First-principles data

We ran RPBE harmonic vibrations on the palladium (111) facet at a temperature of 180 °C and a strain of +2% and found that its CO–metal stretching vibration frequency in the atop geometry is 448 cm^-1 and its C–O stretching wavenumber of CO adsorbed at a top site is 2053 cm^-1.
We ran RPBE harmonic vibrations on +0.5%-strained Pd/Pt(111) at 400 °C and found that its CO–metal stretching vibration frequency in the atop geometry is 445 cm^-1.
We ran RPBE harmonic vibrations on Pd3Sn/Ir(111) (ε = +1.2%, T = 150 °C) and found that its CO–metal stretching vibration frequency in the atop geometry is 395 cm^-1 and its C–O stretching wavenumber of CO adsorbed at a top site is 2049 cm^-1.
We ran RPBE harmonic vibrations on Pd3Pt/Rh(111) (ε = −1.7%, T = 50 °C) and found that its CO–metal stretching vibration frequency in the atop geometry is 479 cm^-1.